Computed values

At the MS2 level, GaIn2ScO6 (R3) (remark: doubtful: it includes the strain energy of another functional's geometry) shows a mixing energy relative to ScIn3O6 and ScGa3O6 in the R3 structure of 13.48 meV/atom.